Computed values

Compound	Space group	System	Theory	Remark	Result
tetragonal TaAs	I4<sub>1</sub>md	-1% [100] uniaxial strain	r²SCAN+D3(BJ)-ATM	-	E(ε) − E(0) 1.050 meV per atom; stress along the uniaxial loading direction (positive for tension) -1.881 GPa
trigonal Nb<sub>3</sub>Al<sub>2</sub>Mo<sub>4</sub>	P-3m1	-4.5% [1-100] uniaxial strain, lateral dimensions fixed	DFT-HSE06	-	E(ε) − E(0) 32.77 meV per atom; stress along the uniaxial loading direction (positive for tension) -15.42 GPa
monoclinic TiSeS<sub>4</sub>	P2/m	(100) plane strained biaxially by -3.6%, remaining dimensions unchanged	DFT (LDA)	doubtful: it relaxed to a cell whose proportions differ from the given one's by over 8%	E(ε) − E(0) 31.18 meV per atom; average in-plane stress (tensile positive) -7.957 GPa
SrBiFeNbO6	R3	-2.25% biaxial strain in the (0001) plane	SevenNet-l3i5 (machine-learned potential)	-	E(ε) − E(0) 9.076 meV per atom; average in-plane stress (tensile positive) -4.684 GPa
Ce2Se2BrCl	P-4m2	+1% uniaxial strain along [001]	PET-OMat-S (machine-learned potential)	-	E(ε) − E(0) 0.774 meV per atom; stress along the uniaxial loading direction (positive for tension) 0.944 GPa
rhombohedral K<sub>3</sub>TaSeTe<sub>3</sub>	R3m	-0.5% [0001] uniaxial strain	MACE-MPA-0 (machine-learned potential)	-	E(ε) − E(0) 0.065 meV per atom; stress along the uniaxial loading direction (positive for tension) -0.109 GPa
CdMgZn3O5	P1	+2.4% uniaxial strain along [010], other dimensions held	PET-OMAD-S (machine-learned potential)	-	E(ε) − E(0) 4.129 meV per atom; stress along the uniaxial loading direction (positive for tension) 4.384 GPa
hexagonal ZrRuP	-	-0.5% (11-20) biaxial strain	PET-OMAD-S (machine-learned potential)	-	E(ε) − E(0) 0.880 meV per atom; average in-plane stress (tensile positive) -1.854 GPa
tetragonal UNi<sub>2</sub>Ge<sub>2</sub>	I4/mmm	+2% (100) biaxial strain	PET-OMat-S (machine-learned potential)	-	E(ε) − E(0) 6.436 meV per atom; average in-plane stress (tensile positive) 3.175 GPa
rhombohedral Hf<sub>2</sub>CrMn<sub>3</sub>	R-3m	+2.4% (10-10) biaxial strain	PET-OMat-S (machine-learned potential)	-	E(ε) − E(0) 12.19 meV per atom; average in-plane stress (tensile positive) 5.489 GPa
BaSrRhH5	Imm2	-2.4% uniaxial strain along [100]	DFT-HSE06	-	E(ε) − E(0) 1.634 meV per atom; stress along the uniaxial loading direction (positive for tension) -1.305 GPa
CSi4	Imm2	+4.5% biaxial strain in the (001) plane	PET-MAD-S 1.6 (machine-learned potential)	-	E(ε) − E(0) 37.25 meV per atom; average in-plane stress (tensile positive) 8.207 GPa
Zr5Ru4In	P4/mmm	+2.4% uniaxial strain along [100], other dimensions held	PET-OMAD-S (machine-learned potential)	-	E(ε) − E(0) 8.476 meV per atom; stress along the uniaxial loading direction (positive for tension) 6.182 GPa
SrCd5Bi4	P-3m1	+1% uniaxial strain along [11-20], other dimensions held	SevenNet-0 (machine-learned potential)	-	E(ε) − E(0) 0.451 meV per atom; stress along the uniaxial loading direction (positive for tension) 0.468 GPa
CoIn2	Fddd	-1.5% uniaxial strain along [001]	DFT-r2SCAN	-	E(ε) − E(0) 2.002 meV per atom; stress along the uniaxial loading direction (positive for tension) -2.334 GPa
orthorhombic CoNiAl<sub>3</sub>	Imm2	+1% (100) biaxial strain	PET-OMat-S (machine-learned potential)	-	E(ε) − E(0) 1.905 meV per atom; average in-plane stress (tensile positive) 2.213 GPa
trigonal Ba<sub>2</sub>PbTe<sub>3</sub>	P-3m1	(0001) plane strained biaxially by +2%, remaining dimensions unchanged	PET-MAD-S 1.6 (machine-learned potential)	-	E(ε) − E(0) 7.069 meV per atom; average in-plane stress (tensile positive) 1.338 GPa
Ni5Al6	Immm	-1% biaxial strain in the (001) plane	PET-OMat-S (machine-learned potential)	-	E(ε) − E(0) 2.280 meV per atom; average in-plane stress (tensile positive) -2.941 GPa
rhombohedral LaF<sub>2</sub>I	R-3m	(0001) plane strained biaxially by +3%, remaining dimensions unchanged	r²SCAN+D3(BJ)	-	E(ε) − E(0) 18.05 meV per atom; average in-plane stress (tensile positive) 4.335 GPa
cubic Rb<sub>2</sub>PdH<sub>6</sub>	Fm-3m	-1% (001) biaxial strain	LDA+SOC	-	E(ε) − E(0) 0.283 meV per atom; average in-plane stress (tensile positive) -0.292 GPa
monoclinic Li<sub>2</sub>PbSnS<sub>2</sub>Se<sub>2</sub>	P2	+0.75% (001) biaxial strain	DFT-PBEsol	-	E(ε) − E(0) 0.385 meV per atom; average in-plane stress (tensile positive) 0.427 GPa
rhombohedral Ta<sub>2</sub>V<sub>3</sub>W	R-3m	(11-20) plane strained biaxially by +2%, remaining dimensions unchanged	PET-OMAD-S (machine-learned potential)	-	E(ε) − E(0) 16.47 meV per atom; average in-plane stress (tensile positive) 8.342 GPa
rhombohedral ordered AlP<sub>0.5</sub>As<sub>0.5</sub>	R3m	-0.8% (10-10) biaxial strain	DFT-r2SCAN	-	E(ε) − E(0) 1.560 meV per atom; average in-plane stress (tensile positive) -1.418 GPa
AgSe	I4/m	+2.4% uniaxial strain along [001]	PET-OMAD-S (machine-learned potential)	-	E(ε) − E(0) 5.194 meV per atom; stress along the uniaxial loading direction (positive for tension) 2.911 GPa